Simulation summary

Calculations on Mo2La4CaO12 in #2 with r2SCAN+U yield a theoretical Eg^dir of 1.57 eV.
With Ziman's formula (on r2SCAN's electron-phonon coupling, with PBEsol's spin-orbit correction), we obtain for Ta2ZrN in #139 (spin-orbit: if heavy) a phonon-limited TCR at 300 K (r2SCAN, including any SOC correction) of 0.364 % per K.
With Boltzmann equation in r2SCAN, we obtain for Li3MnO3 in P42/mnm a relative coherence contribution to the lattice thermal conductivity at 300 K (BTE, r2SCAN) of 18.17 % and an average frequency-normalised phonon broadening at 300 K at the r2SCAN level of 6.0 %.
With r2SCAN, we obtain for Sc2YN3 in #164 a lattice thermal conductivity along the a axis at 300 K from the Boltzmann transport equation with r2SCAN of 16.39 W/(m K), a lattice contribution to the thermal conductivity along b at 300 K (Boltzmann transport, r2SCAN meta-GGA) of 16.39 W/(m K), a c-axis lattice thermal conductivity at 300 K from the Boltzmann transport equation with r2SCAN of 14.87 W/(m K), a MFP below which phonons contribute 50% of κ_lat at 300 K (r²SCAN, BTE) of 39.8 nm, a directionally averaged lattice thermal conductivity κl at 300 K for a monoisotopic composition (Peierls–Boltzmann equation, r2SCAN) of 15.89 W/(m K) and a four-phonon scattering fraction for heat-carrying modes at 300 K from the Boltzmann transport equation with r2SCAN of 5.5 %.
With r2SCAN+rVV10, we obtain for KInTe2 in I4/mcm a theoretical Kane parameter Ep for the transition across the lowest direct bandgap of 0.00 eV.
Calculations on In3Se2 in #166 with r2SCAN yield an electrical resistivity due to phonon scattering at 300 K in the direction of highest conductivity (r²SCAN plus any spin-orbit coupling correction) of 41.48 μΩ cm.
Calculations on GaPrTe2 in #11 with r2SCAN (remark: 4f moments left out) yield a net magnetic moment μ of 0.0 Bohr magnetons per atom.
With HSE06, we obtain for TiKIO6 in #149 an average volume per atom of 15 Å^3/atom.
With r2SCAN, we obtain for AgRh2Ba6 in #12 a density of 4.61 g/cm³, a signed distance to the hull of all other phases (positive above) of 12 meV atom⁻¹, a crystal binding energy relative to isolated atoms of 3.11 eV atom⁻¹ and a total density of states (TDOS) at EF of 0.52 per eV per atom.
Calculations on SnBeP2 in #122 with r2SCAN's bands fitted to HSE06's (with spin-orbit coupling) yield a SOC-included HSE06 gap of the input bands of 1.61 eV.
Calculations on Cr2GeO6 in P42/mnm with r2SCAN+U yield a formation enthalpy of -2.0 eV atom⁻¹.
With phonons alone in PBEsol, with the spins held in order, at 300 K, we obtain for Mn2Co3Al in Cmmm a resistivity due to electron-phonon scattering at 300 K of 12.64 μΩ cm.
With r2SCAN, we obtain for Hf4N3 in #160 a median-to-maximum ratio of the plasma frequencies along the three principal axes of 1, a solar-weighted absorptance of a planar surface of 44 %, a light transmittance τv of a layer of thickness 10 nm under daylight illumination of 31 %, a localized surface plasmon resonance quality factor −ε1/ε2 at 633 nm of 0.17, a power reflection coefficient at 633 nm of 55 % and a variation of reflectance R with polarisation at 633 nm of 13 points.
Calculations on InSiSe3 in #162 with r2SCAN+rVV10 yield an ε(0) of 13.
With r2SCAN, we obtain for ThIr3B2 in P6/mmm a bulk elastic modulus of 269 GPa.
Calculations on Sc2TeS2 in #71 (temperature: 300) with Boltzmann equation in the hybrid HSE06 yield a direction-averaged lattice thermal conductivity κ_lat at 300 K from the HSE06 phonon BTE of 6.18 W/(m K), a κL along the lowest-κ direction at 300 K (HSE06, BTE) of 4.73 W/(m K), a κph anisotropy ratio (max/min, 300 K, HSE06-BTE) of 1.51, a mean relative phonon linewidth at 300 K (BTE, HSE06) of 4.52 % and an off-diagonal fraction κOD/κL at 300 K from phonon Boltzmann transport at the HSE06 level of 2.62 %.
With r2SCAN, from the optical spectrum, we obtain for Co3FeNb2 in #194 a free-carrier plasma energy of 1.96 eV.
With HSE06, we obtain for CdIn4As4Se in Cm a theoretical band gap of 0.6 eV.
Calculations on the (10-1) surface of Hf5NbC6 in C2/m with r2SCAN yield a surface energy per unit area of 1.8 J/m².
With r2SCAN, we obtain for ordered SnTe0.25S0.75 in #2 an electronic contribution to the dielectric constant from r2SCAN of 14.80.
Calculations on CrBiTeO6 in #163 with r2SCAN yield a density of 6.96 g/cm³, a signed distance to the hull of all other phases (positive above) of -17 meV atom⁻¹ and a crystal binding energy relative to isolated atoms of 4.38 eV atom⁻¹.
With r2SCAN, we obtain for CuCo2Si4 in #166 a theoretical band gap of 0.0 eV.
Calculations on Sc2InO in P63/mmc (temperature: 300) with r2SCAN (remark: without scattering by electrons; metallic, and in good metals electrons carry most of the heat; the lattice part leaves out scattering by electrons, so may be too high) yield a r2SCAN-BTE phonon thermal conductivity at 300 K, maximised over all directions of 11.30 W/(m K), a directionally averaged lattice thermal conductivity κl at 300 K for a monoisotopic composition (Peierls–Boltzmann equation, r2SCAN) of 9.98 W/(m K), a lattice thermal conductivity along the a axis at 300 K from the Boltzmann transport equation with r2SCAN of 11.30 W/(m K), a lattice contribution to the thermal conductivity along b at 300 K (Boltzmann transport, r2SCAN meta-GGA) of 11.30 W/(m K) and a c-axis lattice thermal conductivity at 300 K from the Boltzmann transport equation with r2SCAN of 7.30 W/(m K).
Calculations on Mg4Pt2Ag in R-3m with r2SCAN, from the Fermi surface yield a mean plasma frequency of 5.63 eV.